At the r2SCAN+rVV10 level, La3SeS2 (Immm) shows a reflectance at 450 nm of 23 %, a reflectance at 550 nm of 21 %, a reflectance at 633 nm of 57 % and a reflectance at 650 nm of 62 %.
At the r²SCAN level, SrCa$_{2}$ZnO$_{4}$ (Cmcm) shows a density of states effective mass for electrons of 0.42 mₑ, a conduction band effective density of states N$_{c}$ at 300 K of 6.9e+18 per cm³, a ΔE to next CB of 0.90 eV, an effective mass (holes) of 2.6 mₑ, a valence-band density-of-states effective mass of 3.5 mₑ and an effective valence band density of states (300 K) of 1.7e+20 per cm³.
At the r²SCAN level, V2RhPd (P4/mmm) shows a formation energy of -0.30 eV atom⁻¹.
At the r²SCAN level, Zr$_{3}$Pd$_{3}$Bi$_{4}$ (I$\bar{4}$3d) shows a density of states effective mass for electrons of 0.89 mₑ, a conduction band effective density of states N$_{c}$ at 300 K of 2.1e+19 per cm³, a ΔE to next CB of 0.00 eV, an effective mass (holes) of 1.2 mₑ, a valence-band density-of-states effective mass of 6.7 mₑ and an effective valence band density of states (300 K) of 4.4e+20 per cm³.
At the r2SCAN+U level, Cu$_{5}$Cr$_{2}$O$_{10}$ (P$\bar{1}$) shows an E above hull of 71 meV atom⁻¹ and a D$_{calc}$ of 4.80 g/cm3.
At the r²SCAN level, Cu2CoSiS4 (I-42m) shows a density of states effective mass for electrons of 4.2 mₑ, a conduction band effective density of states N$_{c}$ at 300 K of 2.2e+20 per cm³, an energy separation to the next conduction band of the same spin of 0.06 eV, an effective mass (holes) of 1.1 mₑ, a valence-band density-of-states effective mass of 2.7 mₑ and an effective valence band density of states (300 K) of 1.1e+20 per cm³.
According to HSE, cubic CaHfF$_{6}$ has a computed energy gap of 9.52 eV.
According to r²SCAN, Sr$_{3}$La$_{3}$Si$_{4}$ (Amm2) has an electron population outside the atomic regions per formula unit of 0.29.
According to r²SCAN, PdPtCuSn (F-43m) has a minimum palladium–copper bond distance d$_{min}$ of 2.72 Å, a minimum palladium–tin bond distance d$_{min}$ of 2.72 Å and a minimum platinum–copper bond distance d$_{min}$ of 2.72 Å.
According to r2SCAN+rVV10, KGdTe$_{2}$ (R$\bar{3}$m) has a modulus of rigidity of 19.7 GPa, a Young's modulus (Y) of 48.9 GPa, a Poisson ratio of 0.24, a D$_{calc}$ of 5.28 g/cm3, a B of 31.2 GPa and an A^U of 0.93.
According to r²SCAN, Ca$_{2}$PdAu$_{3}$Al$_{4}$ (P$\bar{4}$m2) has a mean atomic volume of 19.8 Å3/atom.
At the r²SCAN level, ordered Hf$_{0.5}$Zr$_{0.5}$NiCuIn (P$\bar{4}$m2) shows a wavelength at the reflectance minimum of 500 nm and a minimum reflectance of the dip of 39 %.
At the r2SCAN+U level, YCoB$_{5}$O$_{10}$ (P2$_{1}$/c) shows an elastic modulus c$_{11}$ of 227 GPa, an elastic modulus c$_{12}$ of 106 GPa, an elastic modulus c$_{13}$ of 136 GPa, an elastic modulus c$_{22}$ of 274 GPa, an elastic modulus c$_{23}$ of 120 GPa and an elastic modulus c$_{33}$ of 281 GPa.
According to r²SCAN, CaIn2TiO6 (R3) has an electron effective mass in the ab plane of 0.47 mₑ and a m$_{e}$* along c of 0.54 mₑ.
At the r²SCAN level, Ni$_{2}$AuZn$_{3}$ (P4/mmm) shows a plasma energy ħω_p of 6.35 eV, a root-mean-square Fermi velocity of 7.64 ×10⁵ m/s, an interconnect figure of merit ρλ of 10.2 ×10⁻¹⁶ Ω m², a plasma frequency along the direction where it is lowest of 6.01 eV, a largest principal plasma frequency of 6.97 eV and a best-axis ρλ of 9.65 ×10⁻¹⁶ Ω m².
According to r²SCAN, Sc$_{2}$RuRh (P4/mmm) has a CIE 1976 lightness of 70, an a* (CIELAB colour) of 1, a color parameter b* of 4 and a C* of 4.
According to r²SCAN, SrPtIn5 (P4/mmm) has a minimum platinum–indium bond distance d$_{min}$ of 2.82 Å, a nearest-neighbour spacing d(In–In) of 3.00 Å and a minimum strontium–indium bond distance d$_{min}$ of 3.33 Å.
At the r2SCAN + SOC level, BeSiAsP (I212121) shows a split-off energy Δ$_{so}$ of 0.19 eV, a spin-splitting energy ΔE (VB) of 0.00 meV and a spin-splitting energy ΔE (CB) of 0.00 meV.
According to HSE, BaLa$_{2}$Ge$_{2}$S$_{8}$ (Cc) has a computed energy gap of 3.41 eV.
At the r2SCAN + SOC level, K$_{2}$Pt(SH)$_{6}$ (P$\bar{3}$) shows a spin-splitting energy ΔE (VB) of 0.00 meV, a spin-splitting parameter α of the valence band of 0.00 eV Å, a spin-splitting energy ΔE (CB) of 0.00 meV and a spin-splitting parameter α of the conduction band of 0.00 eV Å.
At the r²SCAN level, YMnNi$_{2}$ (R$\bar{3}$m) shows a minimum manganese–nickel bond distance d$_{min}$ of 2.42 Å and a minimum yttrium–nickel bond distance d$_{min}$ of 2.76 Å.
According to r2SCAN+rVV10, C6H8Cl2N2O2Zn (Pc) has a 2p orbital population per C atom (occupied states) of 2.6, a VBM-referenced center of mass of the occupied C 2p partial DOS of -5.08 eV, a 2p orbital population per O atom (occupied states) of 4.8, a VBM-referenced center of mass of the occupied O 2p partial DOS of -3.45 eV, a 3p orbital population per Cl atom (occupied states) of 5.7 and a VBM-referenced center of mass of the occupied Cl 3p partial DOS of -0.92 eV.
At the r²SCAN level, Ba$_{4}$LaRu$_{3}$O$_{12}$ (C2/m) shows an electron effective mass along [010] of 1.7 mₑ, an electron effective mass along a direction 8° from [001] of 9.4 mₑ and a m$_{e}$* (8° from a*) of 40 mₑ.
According to r²SCAN, Y3Mg3IrCuAu (P-6) has a N(E$_{F}$) including spin-orbit coupling of 0.81 per eV per atom.